Simulation summary

crystal	space group	case	functional	remark	result	experimental value
tetragonal CaMnP2Rh	I-4m2	neutral O at an interstitial site, cell size N_atoms = 25	HSE06	-	density of states within about 0.4 eV of the Fermi level 0.245 states/eV per atom	-
orthorhombic ordered K0.5Li0.5Br(010) surface	Cmcm	film 14.5 angstroms in thickness	mBEEF	-	theoretical smallest direct gap 4.873 eV	-
Mn2GeBr6	C2/m	sheet, 2 layers	vdW-DF-C09	-	hole mass (harmonic mean over directions) 0.854 m_e; largest spin moment on one atom 4.481 μB	-
monoclinic Ga2PtRh3	P2/m	neutral O at an interstitial site, relative to the pure elements, supercell of 24 atoms	HSE06	doubtful: it includes the strain energy of another functional's geometry	defect formation energy 1.16 eV	-
rhombohedral Cl2FrI	R-3m	-	HSE06	-	energy of formation -1.19 eV per atom	-
triclinic Sb2S3 (antimony trisulfide)	P-1	two-dimensional crystal, layer count 2	rVV10	-	mean electron mass 0.68 electron masses	-
tetragonal SrMoO4 (strontium molybdate)	I4_1/amd	-	PBEsol	-	energy of formation -2.60 eV per atom	SrMoO4 (I41/a): formation enthalpy = -370 kcal/mol (298 K)
tetragonal CdPb4S5(001) surface	I4/m	film 8.8 angstroms in thickness	r²SCAN	-	theoretical smallest direct gap 1.633 eV	-
tetragonal InIr2Zr(100) surface	I4/mmm	film 6.4 angstroms in thickness	HSE12s+SOC	-	density of states within about 0.2 eV of the Fermi level 0.671 states/eV per atom	-
tetragonal B2IrRuY	I-4m2	Pt substituting for Ru, 1 out of 5	r²SCAN	-	lattice constant a 3.891 Å; lattice constant c 9.430 Å; mean distance from the doped site to its 4 nearest neighbours 2.228 Å; change in volume per atom -0.840 %	-
NbV2Mo	P4/mmm	(110) surface, 4.3 Å film	r2SCAN+SOC	-	work function 4.52 eV	-
tetragonal V3W5	P4/mmm	-	GAM	-	density of states within about 0.2 eV of the Fermi level 0.605 states/eV per atom	-
Ta6Ru5Rh	-	(100) film, about 12 Å thick ({110} on the underlying tetragonal axes)	r²SCAN	-	work function 4.53 eV	-
tetragonal CoNi5Pt6	P4/mmm	neutral missing Ni atom (site 3 of 3), cell size N_atoms = 48	r²SCAN	-	mean outward shift of the defect site's first shell of neighbours -0.028 Å; largest shift of a host atom 0.040 Å	-
LaPd8In2	P-1	(010) surface, 18.5 Å film	N12	doubtful: it includes the strain energy of another functional's geometry	surface energy 1.33 J/m²	-
Mg5IrPd4	P4/mmm	(110) surface, 9.0 Å film	PBEsol	-	surface energy 1.43 J/m²	-
orthorhombic RhAs (rhodium monoarsenide)	Pnma	-	HSE06	-	theoretical band gap 0.00 eV	band gap = 0 eV (B31, a metal, no gap)
Sc3Cu6Ga5	C2/m	neutral Ga vacancy (5-fold site), 28-atom cell, from the pure elements	PET-OMAD-S (machine-learned potential)	-	defect formation energy 2.01 eV	-
orthorhombic S2Se2UZr	Pmn2_1	-	HSE12s	-	net moment 0.33 μB per atom	-
tetragonal AgZr2	I4/mmm	In substituting for Ag, In doping level: 11.1%	LDA	-	density of states within about 0.4 eV of the Fermi level 0.851 states/eV per atom	-
Hf5TiC2N4	P-3m1	neutral Hf vacancy (site 1 of 3), 36-atom cell	r2SCAN+SOC	-	density of states within about 0.4 eV of the Fermi level 0.203 states/eV per atom	-
Sr2Pd2Ag	P4/mbm	(100) surface, 11.1 Å film	r²SCAN	-	surface energy 0.76 J/m²	-
Ga2AlAs3	R3	Sn substituting for Al (site 1 of 2), 1 in 8	LDA	doubtful: it includes the strain energy of another functional's geometry	substitution energy 1.55 eV	-
tetragonal FeMnTa2(110) surface	P4/mmm	film 6.4 angstroms in thickness	HSE06	-	density of states within about 0.2 eV of the Fermi level 0.416 states/eV per atom; spin polarisation near the Fermi level -18.23 %; largest spin moment on one atom 3.605 μB	-